Computed values

PbZrF6 (space group Fm-3m) was studied in PET-MAD-S 1.6 (machine-learned potential), where its bulk elastic modulus equals 50 GPa.